{"formula": "Fm-3m NbN(100)/Fm-3m Au(100) junction", "xc": "r2SCAN+rVV10", "work of separation [J m⁻²]": 1.87, "minimum interfacial distance [angstrom]": 2.50, "V_CPD [eV]": -1.86}
{"formula": "P6_3/mmc Ru(0001)/Pm-3m LaMg(111) junction", "xc": "r2SCAN+rVV10", "work of separation [J m⁻²]": 3.09, "minimum interfacial distance [angstrom]": 2.41, "V_CPD [eV]": 2.66}
{"formula": "Immm V3B4(001) on Fm-3m CoSi2(110)", "xc": "r2SCAN+rVV10", "work of separation [J m⁻²]": 4.48, "minimum interfacial distance [angstrom]": 2.35, "V_CPD [eV]": -0.886}
{"formula": "F-43m ZnTe(110)/C2/c LiTa3O8(110) junction", "xc": "r2SCAN+rVV10", "work of separation [J m⁻²]": 0.303, "minimum interfacial distance [angstrom]": 2.01, "interface dipole potential [eV]": 0.928}
{"formula": "Fm-3m NaCl(100)/P4mm BaTiO3(100) junction", "xc": "r2SCAN+rVV10", "work of separation [J m⁻²]": 1.13, "minimum interfacial distance [angstrom]": 2.50, "interface dipole potential [eV]": -0.0876}
{"formula": "P-3m1 SrMg2As2(10-11) on P63mc BeO(10-10)", "xc": "r2SCAN+rVV10", "work of separation [J m⁻²]": 0.638, "minimum interfacial distance [angstrom]": 2.21, "interface dipole potential [eV]": 0.109}
{"formula": "Fm-3m Mg2Sn(110) on I-42d CuGaS2(110), fit 3", "xc": "r2SCAN+rVV10", "work of separation [J m⁻²]": 0.843, "minimum interfacial distance [angstrom]": 2.38, "interface dipole potential [eV]": -0.989}
{"formula": "I4/mmm In(001)/Fm-3m YSb(100) junction", "xc": "r2SCAN+rVV10", "work of separation [J m⁻²]": 0.715, "minimum interfacial distance [angstrom]": 3.02, "V_CPD [eV]": -0.165}